DFT results

At the DFT-r2SCAN level, Al2SiCN2 (Cmc2_1, orthorhombic) shows a formation energy per atom of -1.10 eV per atom.

At the DFT-r2SCAN level, MgGa6Al5Nb3O24 (Cm) shows a formation energy per atom of -2.70 eV per atom.

According to DFT-r2SCAN, Cr3Mo8N12 (P-31m) has a formation energy per atom of -0.52 eV per atom.

According to r2SCAN+rVV10, ScIn5O8 (R-3m, rhombohedral) has a formation energy per atom of -2.04 eV per atom.

According to DFT-r2SCAN, Mg4Al2Te7 (Cc, monoclinic) has a formation energy per atom of -0.86 eV per atom.

According to DFT-r2SCAN, Zr3SnO8 (P-43m, cubic) has a formation energy per atom of -3.23 eV per atom.

According to r2SCAN+rVV10, Sr2AlWO6 (Fm-3m, cubic) has a formation energy per atom of -3.06 eV per atom.

According to DFT-r2SCAN, AgSbTe2 (Fd-3m) has a formation energy per atom of -0.10 eV per atom. Experiment gives AgSbTe2 (Fm-3m) a formation enthalpy of -44.5 kJ/mol (298 K, EMF).

According to DFT-r2SCAN, Ba2AuInO4 (P4/mmm, tetragonal) has a formation energy per atom of -2.10 eV per atom.

At the r2SCAN+rVV10 level, shcherbinaite (V2O5) shows a formation energy per atom of -2.49 eV per atom. When it is measured, the formation enthalpy is -373 kcal/mol, or -2.31 eV/atom (298 K).

According to r2SCAN+rVV10, POBr (P212121) has a formation energy per atom of -1.07 eV per atom.

According to r2SCAN+U, AlBO3 (C2/c, monoclinic) has a formation energy per atom of -3.00 eV per atom.